Calculated properties

| crystal | system | functional | remark | ¹³⁹La isotropic hyperfine coupling constant [MHz] | ¹³⁹La dipolar hyperfine term A$_{dip}$ (A∥ = A$_{iso}$ + 2A_dip) [MHz] |
|---|---|---|---|---|---|
| hexagonal lanthanum sesquioxide | F$_\text{O}$-Hf$_\text{La}$, charge -1, spin 1/2, on the O site with 6 La at a mean 2.73 Å, about C1 symmetry, nucleus: La with 6 O at 2.35 to 2.91 Å and 1 F at 2.76 Å, with the most spin | DFT-HSE06 | the cell is far too small for this state; the isotropic part lacks core polarization | 38.4 | 8.71 |